formula & space group & functional & remark & ΔH_mix relative to In2LuAlS6 (R3) and In2LuAlSe6 (R3) [meV atom⁻¹] \\
\hline
In2LuAlSe2S4 & P1 & DFT (LDA) & doubtful: it includes the strain energy of another functional's geometry & 7.899 \\